Hf-doped InGaZnO4 (R3m, 25% of Zn sites substituted, 3.1×10²¹ cm⁻³) (crystal with separate Ga and Zn layers, neutral dopants in a periodic supercell, undoped r2SCAN lattice parameters, without SOC) was studied in LAK on r²SCAN geometries (remark: the same calculation in HSE06 missed its lab check), where its band-filling shift of the absorption edge for as many electrons in the rigid bands of the dopant-free host equals 2.670 eV, its optical mass for the same number of electrons added to the frozen bands of the undoped host equals 0.780 m0 and its unscreened ħω_p (undoped host, rigid bands, same electron concentration) equals 3.29 eV.